DFT results

According to DFT-PBEsol, MgZr₂Sn [I4/mmm] has a lowest zone-center optical phonon frequency (negative if imaginary) of 111.4 cm-1.

According to HSEsol, a freestanding sheet of InSbSTe₂ [Pm] (1 monolayer) (remark: doubtful) has an electron affinity χ of 4.83 eV.

At the DFT-r2SCAN level, a (1 1 0)-oriented TaRu₂In surface [Fm3̄m] (film thickness 6.7 Å) shows an average nearest-neighbor distance of 2.651 Å, a z_max − z_min of the slab's atomic positions of 5.326 Å and a shortest interatomic distance of 2.617 Å.

At the optB88-vdW level, a neutral F vacancy defect (3-fold site) in BaLaF₅ [C2/c] (28-atom supercell) shows a total spin moment per cell of 1 Bohr magnetons and a maximum site-projected spin moment of 0.268 Bohr magnetons.

According to DFT-PBEsol, NbMo₃ [Immm] has a V/N of 15.8 Å3/atom.

According to rev-vdW-DF2, the neutral H interstitial in Mg₃Au₂Zn₂ [Cmmm] (pure-element reservoirs, 28-atom supercell) (remark: doubtful: it includes the strain energy of another functional's geometry) has a defect formation enthalpy ΔH_f of 0.63 eV.

According to DFT-PBEsol, a (1 0 0)-oriented Cd₂HgS₃ surface [Cmc2₁] (film thickness 12.4 Å) has an E_vac − E_VBM of 5.84 eV.

At the DFT-HSE06 level, Rh₄ScSn₇ [Amm2] (far configuration) shows a D(E) averaged from about 0.4 eV below to about 0.4 eV above E_F of 0.333 states/eV per atom.

According to DFT-PBEsol, a neutral Nb vacancy (14-fold site) in NbCo2Sn [Pmma] (32-atom cell, from the pure elements) has a defect formation enthalpy ΔH_f of 1.06 eV.

According to r²SCAN+rVV10, Ca₄Fe₄P₄C₃N [I4mm] has a net magnetization of 0.34 μ_B/atom.

According to DFT-HSE06, a Nb dopant on a Hf site in K₂HfPoO₆ [Fm3̄m] (sublattice concentration 1/4) has a computed HOMO-LUMO energy gap ΔE_HL of 0.000 eV.

According to DFT-r2SCAN, W substituting for Mo in Zr6MoAg [C2/m] (1 in 4) has a substitution energy of 0.45 eV.

At the DFT (LDA) level, a neutral O vacancy defect (site 3 of 4) in monazite-type CaSO₄ (pure-element reservoirs, 24-atom supercell) (remark: doubtful: it includes the strain energy of another functional's geometry) shows a defect formation enthalpy ΔH_f of 3.20 eV.

According to DFT-r2SCAN, Au₂SbTe [R3̄m] has a V/N of 23.6 Å3/atom.

At the DFT-r2SCAN level, a thin (100)-oriented layer of Co₃Ga (~7 Å thick, outermost Ga replaced by In) shows a net magnetization of 1.30 μ_B/atom.

According to DFT-PBEsol, a (1 1 1)-oriented Ti₃Sb surface [Pm3̄m] (film thickness 9.5 Å) has a D(E) averaged from about 0.2 eV below to about 0.2 eV above E_F of 1.197 states/eV per atom.

According to DFT (LDA), a (1 1 0)-oriented Au₃Cu₂Ge surface [P4/mmm] (film thickness 8.8 Å) (remark: doubtful) has a D(E) averaged from about 0.2 eV below to about 0.2 eV above E_F of 0.272 states/eV per atom.

According to r²SCAN+D3(BJ)-ATM, a neutral Sc vacancy (4-fold site) in YSc4CuS8 [R3m] (28-atom cell, from the pure elements) has a defect formation enthalpy ΔH_f of 7.78 eV.

At the DFT (LDA) level, a Br dopant on a S site (site 2 of 3) in Ba₂Sn₃S₈ [C2/m] (sublattice concentration 1/16) (remark: doubtful: it includes the strain energy of another functional's geometry) shows a substitution energy of -0.53 eV.

According to DFT-r2SCAN, ordered Ag₂SiTe₂.₅Se₀.₅ [Cm] has an alloy formation enthalpy from the Imm2 parent compounds Ag₂SiTe₃ and Ag₂SiSe₃ of 21.66 meV atom⁻¹.

At the DFT-PBEsol level, a thin (100)-oriented layer of Ba₂TiSe₄ (slab thickness of about 7 Å, indexed in the ordered cell, Se atoms nearest the surface replaced with Te) (remark: doubtful: the smearing may have much effect on the result) shows a net magnetization of 0.01 μ_B/atom.

At the vdW-DF level, a neutral native P interstitial in alpha-SrGeP₂O₈ (48-atom supercell) shows a computed HOMO-LUMO energy gap ΔE_HL of 1.003 eV.

At the HLE17 level, Mg16O4AsS11 [Cm] shows a maximum site-projected spin moment of 0.401 Bohr magnetons.

According to DFT-PBEsol, a (101̄0)-oriented PbSnSSe surface [R3̄m] (film thickness 3.6 Å) has an E_vac − E_VBM of 4.59 eV.

At the DFT-PBEsol level, LaGa₂ [P6/mmm] shows a C33 of 105.3 GPa, a C44 of 60.19 GPa, a Poisson's ratio (Hill) of 0.195, a polycrystalline P-wave velocity of 4.734 km/s, a polycrystalline shear wave velocity of 2.913 km/s and a Debye temperature Θ_D from the average sound velocity of 336.1 K.

According to PET-OMat-S (machine-learned potential), Hf₄NbC₅ [I4/m] has an arithmetic mean of the Voigt and Reuss shear moduli of 177.8 GPa, an E_VRH of 428.6 GPa, a C11 of 504.5 GPa, a C12 of 120.3 GPa, a C13 of 103.9 GPa and a C33 of 518.0 GPa.

At the PET-OMat-S (machine-learned potential) level, V3TeSe [Cmcm] (remark: doubtful: it includes the strain energy of another functional's geometry) shows an E_f of -0.35 eV atom⁻¹.

According to DFT (LDA), ordered Cd₀.₂Hg₀.₈Se₀.₃S₀.₅Te₀.₂ [C2] (remark: doubtful: it includes the strain energy of another functional's geometry) has an E_f of -0.25 eV atom⁻¹.

At the DFT-PBEsol level, a neutral Pd vacancy defect (next to 2 Fe and 10 Pd) in FePd₇ [Fm3̄m] (32-atom supercell) shows a D(E) averaged from about 0.4 eV below to about 0.4 eV above E_F of 1.233 states/eV per atom, a spin polarization ratio near the Fermi energy of -29.39 %, a total spin moment per cell of 22.27 Bohr magnetons and a maximum site-projected spin moment of 3.408 Bohr magnetons.

At the AM05 level, ZrRhGa [P6̄2m] (remark: doubtful: the cell's symmetry or starting geometry may have kept it from a lower structure) shows a D(E) averaged from about 0.4 eV below to about 0.4 eV above E_F of 0.590 states/eV per atom.

According to SevenNet-0 (machine-learned potential), Ga3AlP2Sb2 [R3m] has a bulk elastic modulus of 47 GPa.

At the DFT-r2SCAN level, a (1 1 0)-oriented ZrAg₄ surface [I4/m] (film thickness 13.9 Å) shows a vacuum work function of 4.40 eV.